First-principles data

Formula  Space group  Method  DOS near E_F (about ±0.4 eV) [states/eV per atom]  max. Γ phonon freq. (computed cell) [1/cm]  Mixing energy relative to V and W in the Im-3m structure [meV per atom]
VW  Pm-3m  DFT-PBEsol  0.762  293.4  -81.94